Compound	Space group	Case	Method	Remark	Result
Cd3Te2Se	Cc	Se vacancy, in the growth that favours it most	r²SCAN+rVV10 with HSE06 band edges	-	formation energy at the VBM for charge state +2 0.19 eV; formation energy at the VBM for charge state 0 1.59 eV; formation energy at the VBM for charge state -1 3.22 eV; formation energy at the VBM for charge state -2 4.74 eV
theta-Al2O3	-	vacancy–Ga defect pair (V_O–Ga_Al)	hybrid DFT (HSE06)	-	association energy (Fermi energy at mid-gap, positive = bound) 1.24 eV; association energy (Fermi energy at the conduction band edge, positive = bound) 1.64 eV; association energy (neutral defects, positive = bound) 1.28 eV
PtB2S4O16	#2	(-1 1 1) facet, outermost layer O, subsurface BO, from the bulk band edges	hybrid DFT (HSE06)	-	conduction band minimum below the vacuum level 3.85 eV
AuAgC4S4O12F12	#15	-	r²SCAN+rVV10	-	layer exfoliation energy 10.2 meV Å⁻²; E_exf per atom 12 meV atom⁻¹; monolayer ionization potential 6.54 eV
cubic perovskite CaCsF3	-	Na replacing Ca	r²SCAN with HSE06 band edges	further charges may be stable	acceptor level (0/−) above E_v 2.49 eV; acceptor level (0/−) below E_c 6.75 eV
MoSeTe	#194	random alloy	r²SCAN+rVV10	-	cell volume per atom 23.4 Å3/atom
Ba5Ru2O11	#15	(1 1 0) facet, outermost layer Ba (out of Ba3Ru2), subsurface O, half a layer of O, 2 O, Ba2Ru2 (out of Ba3Ru2) and 2 O, from the bulk band edges	hybrid DFT (HSE06)	-	conduction band minimum below the vacuum level 1.57 eV
IrPS	P213	Br on S's site	r²SCAN with HSE06 band edges	further charges may be stable	ZPL for capture of a valence-band hole (initial charge state 0) 2.26 eV; Franck–Condon shift for hole capture at charge 0 0.28 eV; average phonon energy for hole capture in charge state 0 39 meV; lower bound on the electron–phonon coupling strength (Huang–Rhys S) for hole capture at defect charge 0 7.1; classical barrier for nonradiative hole capture in charge state 0 3.54 eV; PL peak position for radiative hole capture by the 0 charge state 1.98 eV
strontium gallium aluminum selenide (Sr2GaAlSe5)	#36	Si replacing Al, at the allowed chemical potentials that minimize its formation energy	r²SCAN+rVV10 with HSE06 band edges	-	formation energy at the VBM for charge state +1 -0.31 eV; formation energy at the VBM for charge state 0 0.82 eV; formation energy at the VBM for charge state -1 2.31 eV
Hg2P3Cl	#15	Se replacing Cl, at the allowed chemical potentials that minimize its formation energy	r²SCAN with HSE06 band edges	-	formation energy with the Fermi level at midgap 0.61 eV
Rb4P21I	#63	(1 1 0) facet, outermost layer half a layer of P, subsurface I	r²SCAN+rVV10	-	surface formation energy 0.25 J/m²
ZnCu2GeTeS3	#8	(2 0 -1) facet, outermost layer Ge, subsurface 2 S, from the bulk band edges	hybrid DFT (HSE06)	-	conduction band minimum below the vacuum level 4.47 eV
MgRhCuAu intermetallic	#47	(1 1 1) facet, outermost layer MgRhCuAu, subsurface MgRhCuAu	DFT (r2SCAN)	-	mean tensile surface stress (τ_11 + τ_22)/2 1.7 N/m
Cu(NH3)2Br	C2/c	(110) surface, ending in 2 H over Br	r²SCAN+rVV10	-	mean tensile surface stress (τ_11 + τ_22)/2 0.2 N/m
calcium ferrite-type Sc2SrO4	-	(1 0 1) facet, outermost layer O, subsurface ScO, half a layer of O and SrO, from the bulk band edges	DFT (r2SCAN)	-	ionization energy 6.62 eV
Bi3TeO9B	#173	O monovacancy, 6c site at fractional coordinates (0.21, 0.75, 0.34), growth optimized for forming this defect	r²SCAN with HSE06 band edges	further charges may be stable	formation energy at the VBM for charge state +2 -2.35 eV; formation energy at the VBM for charge state +1 -0.46 eV; formation energy at the VBM for charge state 0 0.96 eV